## Au3K3SbAs (space group R3m)
r2SCAN+rVV10 results
E_form: -0.5 eV per atom

## KAlS2O8 (space group C2/m)
HSE06 results
E_form: -2.0 eV per atom

## SnPdLu (space group Pnma)
r2SCAN results
E_form: -0.9 eV per atom

## antifluorite PdK2Cl6
HSEsol results
E_form: -1.3 eV per atom
experiment: formation enthalpy = -277 kcal/mol

## Ti4Ru (space group I4/m)
r2SCAN results
E_form: -0.3 eV per atom

## SnMgCs2S4 (space group C2)
r2SCAN+rVV10 results
E_form: -1.3 eV per atom

## Sr2Cu2SnSe4 (space group R-3m)
r2SCAN results
E_form: -1.1 eV per atom

## RuBiSrO6 (space group P-31m)
r2SCAN results
E_form: -1.6 eV per atom

## KCrBr3 (space group Pnma)
r2SCAN results
E_form: -1.4 eV per atom

## BeAs2O6 (space group I-42m)
r2SCAN results
E_form: -1.6 eV per atom

## Mn2GeO4 (space group Fd-3m)
r2SCAN+U results
E_form: -2.0 eV per atom

## NiScLuSi2 (space group C2/m)
r2SCAN results
E_form: -0.9 eV per atom

## Mn3As (space group Cmcm)
r2SCAN results
E_form: -0.1 eV per atom

## BiRa2O3I (space group P21)
r2SCAN+rVV10 results
E_form: -2.2 eV per atom

## Mo3In2O12 (space group C2)
PBE results
E_form: -1.8 eV per atom

## NpTeSe (space group Immm)
r2SCAN+rVV10 results
E_form: -1.5 eV per atom

## IrSeI (space group C2/m)
r2SCAN+D4 results
E_form: -0.2 eV per atom

## AuPd2Nd (space group P4/mmm)
r2SCAN results
E_form: -0.8 eV per atom

## MgBaGeSe4 (space group Ama2)
r2SCAN+rVV10 results
E_form: -1.3 eV per atom

## La6Sb5Te7 (space group Pmm2), spin-restricted
r2SCAN results
E_form: -1.5 eV per atom

## Co3NaSe6 (space group Cm)
r2SCAN results
E_form: -0.5 eV per atom

## BeOsB3 (space group R3m)
PBE results
E_form: 0.1 eV per atom

## Ir3ScB2 (space group P6/mmm)
r2SCAN results
E_form: -0.7 eV per atom

## BiCaO2Cl (space group P21/m)
HSE06 results
E_form: -2.0 eV per atom

## KRbO (space group R-3m)
r2SCAN+rVV10 results
E_form: -1.1 eV per atom

## CaMoO4 (space group Cmcm)
r2SCAN results
E_form: -2.7 eV per atom
experiment: CaMoO4 (I41/a): formation enthalpy = -369.5 kcal/mol, or -2.671 eV/atom (298 K)

## SrCsP (space group P4/nmm)
r2SCAN+rVV10 results
E_form: -0.9 eV per atom

## Fe2NH2F5 (space group C2)
r2SCAN+U results
E_form: -1.9 eV per atom

## KRhS2 (space group R-3m)
r2SCAN results
E_form: -0.9 eV per atom

## SnCu2Tl2S4 (space group C222)
HSEsol results
E_form: -0.4 eV per atom

## LiCuFe2Te2Se2 (space group P2221)
PBEsol results
E_form: -0.2 eV per atom

## AuK2Cs2Sb (space group P-6m2)
r2SCAN+rVV10 results
E_form: -0.4 eV per atom